First-principles data

[r²SCAN] Ta [Im-3m, #229], stretched along [111] with all other stress components relaxed to a constant 2 GPa hydrostatic tension, stress and strain in excess of their hydrostatic values (remark: the structure may change to another form before the highest stress; past the first instability in r2SCAN): shortest interatomic distance d(Ta–Ta) at the highest stress for pairs that were neighbours before straining = 2.8 angstrom, longest Ta–Ta bond length at peak stress (bonds as defined in the unstrained crystal) = 3.95 angstrom